Calculated properties

With HSE06, we obtain for AgLaO₂ in #166 a lattice parameter a of 3.813 Å, a c lattice constant of 18.52 Å, a ρ of 5.957 g cm⁻³, an avg. NN distance r_NN of 2.142 Å and an average nearest-neighbor distance around La (CN = 6) of 2.435 Å.